* ErRu2Si2 (I4/mmm), (100) face, 8.3 Å thick film: DFT-PBEsol spin polarization around the Fermi energy -67.87 %, maximum site-projected spin moment 2.592 μ_B
* Co3GaGe2 (P6/mmm), neutral O_i, 36 atoms per supercell: DFT (LDA) (remark: doubtful) spin polarization around the Fermi energy -11.04 %, total magnetic moment per cell 1.626 μ_B